DFT results

DFT-r2SCAN run on rhombohedral Ga₃Al₄P₆N in R3m finished: volume = 19.1 Å³ per atom
r2SCAN+D3(BJ) run on orthorhombic C₂N₂Te in Cmce, at 4.5 GPa finished: volume = 17.3 Å³ per atom
r2SCAN+D3(BJ)-ATM run on orthorhombic SrCd₆ZnAg₃ in Amm2, at 4 GPa finished: volume = 20.5 Å³ per atom
DFT-PBEsol run on VSi3C4 in R3m finished: volume = 10.6 Å³ per atom